r2SCAN run on Co12Pt17 (space group I-43m) finished: Co atomic magnetic moment μ(Co) = 2.23 μB
r2SCAN+U run on FeSb3(PO4)6 (space group R3) finished: Fe atomic magnetic moment μ(Fe) = 4.10 μB
r2SCAN run on Sc2MgMn (space group P4/mmm) finished: Sc atomic magnetic moment μ(Sc) = -0.32 μB, Mg atomic magnetic moment μ(Mg) = -0.05 μB, Mn atomic magnetic moment μ(Mn) = 3.95 μB
r2SCAN+rVV10 run on KEuZnS3 (space group Cmcm) finished: Eu atomic magnetic moment μ(Eu) = 6.32 μB